Calculated properties

Task: estimate the r2SCAN+rVV10 with HSE06 band edges result for N on Te's site in CdBeTe2 (I-42d).
Answer: acceptor ionization energy (0/−) 0.06 eV and (0/−) CTL below the CBM 2.68 eV

Task: estimate the HSE06 result for Al on Si's site in Ba2ZnSi2O7 (C2/c) (remark: further charges may be stable).
Answer: (+/0) CTL above the VBM 0.52 eV, donor ionization energy (+/0) 5.39 eV, acceptor ionization energy (0/−) 0.97 eV and (0/−) CTL below the CBM 4.95 eV

Q: What does HSE06 give for a H(i) center in monoclinic HgZnS2 (#8)?
A: The (+/0) CTL above the VBM is 1.52 eV and the donor ionization energy (+/0) is 0.00 eV.

Task: estimate the DD-RSH-CAM result for a H(i) center in delta-SrSiO3.
Answer: (+/−) CTL above the VBM 6.04 eV and (+/−) CTL below the CBM 2.52 eV

Task: estimate the DD-RSH-CAM result for a H(i) center in tetragonal BaAu2O4 (#88).
Answer: (+/−) CTL above the VBM 2.77 eV and (+/−) CTL below the CBM 1.30 eV

Task: estimate the r2SCAN with HSE06 band edges result for a F(Se) center in tetragonal Cu2ZnSnSe4 (#121) (remark: further charges may be stable).
Answer: (+/−) CTL above the VBM 0.54 eV and (+/−) CTL below the CBM 0.07 eV

Task: estimate the HSE06 result for a Ga(Ge) center in tetragonal CuAlGeS4 (#82) (remark: further charges may be stable).
Answer: acceptor ionization energy (0/−) 0.52 eV and (0/−) CTL below the CBM 2.45 eV

Task: estimate the r2SCAN with HSE06 band edges result for a Zr(La) center in orthorhombic La2SiO4Se (#57) (crystallographic site 4d, (x, y, z) = (0.38, 0.54, 0.25)).
Answer: (2−/3−) CTL above the VBM 3.39 eV and (2−/3−) CTL below the CBM 0.37 eV

Task: estimate the PBE0 result for H(i)–H(i) in orthorhombic HfO2 (#29).
Answer: (2+/0) CTL above the VBM 4.22 eV and (0/2−) CTL above the VBM 4.47 eV

Q: What does r²SCAN give for B(Si)–Ge(Si) in 4H-SiC?
A: The acceptor ionization energy (0/−) is 0.10 eV.

Task: estimate the r2SCAN with HSE06 band edges result for interstitial Rb in RbHSO4 (Pc) (remark: further charges may be stable).
Answer: (+/0) CTL above the VBM 4.38 eV and donor ionization energy (+/0) 2.98 eV

Task: estimate the PBE0 result for a Hf(La) center in hexagonal La2O3 (#164).
Answer: (+/−) CTL above the VBM 5.29 eV

Task: estimate the HSE06 result for a H(i) center in rhombohedral Na3Sn2ClF6 (#167).
Answer: (+/−) CTL above the VBM 2.64 eV and (+/−) CTL below the CBM 1.59 eV

Task: estimate the r²SCAN result for Hf on Al's site next to Hf on Al's site in alpha-Al2O3 (R-3c) (remark: some electrons of Hf_Al–Hf_Al(-3) may be the host's own).
Answer: (2−/3−) CTL above the VBM 7.06 eV

Task: estimate the r2SCAN+rVV10 with HSE06 band edges result for a Li(Ca) center in trigonal Ca2Bi2Se5 (#164).
Answer: acceptor ionization energy (0/−) 0.01 eV and (0/−) CTL below the CBM 1.43 eV

Task: estimate the HSE06 result for a Gd(Tl) center in orthorhombic TlTaS3 (#62) (remark: further charges may be stable; 4f levels left out).
Answer: (2+/+) CTL above the VBM 1.07 eV, (2+/+) CTL below the CBM 0.02 eV, (+/0) CTL above the VBM 1.09 eV and donor ionization energy (+/0) 0.00 eV

Q: What does HSE06 give for a N(Se) center in tetragonal Ag2InAlSe4 (#82)?
A: The acceptor ionization energy (0/−) is 0.27 eV and the (0/−) CTL below the CBM is 1.33 eV.

Q: What does HSE06 give for a Cl(S) center in rhombohedral P2TeS6 (#146) (Wyckoff 9b, (x, y, z) = (-0.01, 0.31, 0.97))?
A: The (+/0) CTL above the VBM is 1.21 eV, the donor ionization energy (+/0) is 0.78 eV, the acceptor ionization energy (0/−) is 1.27 eV and the (0/−) CTL below the CBM is 0.72 eV.

Q: What does r2SCAN+rVV10 with HSE06 band edges give for an O(i) center in orthorhombic Au2(SeO3)2(SeO4) (#36)?
A: The (+/0) CTL above the VBM is 2.33 eV and the donor ionization energy (+/0) is 0.34 eV.

Q: What does r2SCAN with HSE06 band edges give for an O(i) center in monoclinic PbTiO3 (#15) (remark: further charges may be stable)?
A: The (0/2−) CTL above the VBM is 1.79 eV and the (0/2−) CTL below the CBM is 2.07 eV.

Task: estimate the r2SCAN with HSE06 band edges result for a Li(i) center in orthorhombic SbP5O14 (#62) (remark: further charges may be stable).
Answer: (+/0) CTL above the VBM 5.05 eV and donor ionization energy (+/0) 1.27 eV

Q: What does r2SCAN with HSE06 band edges give for a N(Se) center in orthorhombic Ga5P3Se3 (#25) (Wyck. 2h, x/a = 0.5, y/b = 0.34, z/c = 0.73) (remark: further charges may be stable)?
A: The acceptor ionization energy (0/−) is 0.49 eV and the (0/−) CTL below the CBM is 1.10 eV.

Task: estimate the r2SCAN+rVV10 with HSE06 band edges result for an Al(Mg) center in trigonal Mg2In2Se5 (#164).
Answer: (+/0) CTL above the VBM 1.43 eV and donor ionization energy (+/0) 0.01 eV

Q: What does HSE06 give for interstitial H in Ca2Pt3O8 (R-3m)?
A: The (+/−) CTL above the VBM is 1.61 eV and the (+/−) CTL below the CBM is 1.31 eV.